First-principles data

Ta9C5 (R-3m) was studied in GGA-PBEsol, where its shear modulus equals 152 GPa and its modulus of elasticity equals 385 GPa.

Ge3Ir2Te3 (R-3) was studied in r2SCAN+rVV10, where its computed Eg (direct) equals 0.53 eV.

CdCaO2 (Fd-3m) (temperature: 600, bands: hse06, doping: 21) was studied in r2SCAN's bands fitted to HSE06's (with spin-orbit coupling), where its HSE06+SOC band gap of the bands used (negative for band overlap) equals 3.41 eV.

Within r2SCAN meta-GGA, CoBaN (Pnma) is found to have a largest local moment of 1.45 Bohr magnetons and a saturation magnetic polarisation Js of 0.00 T.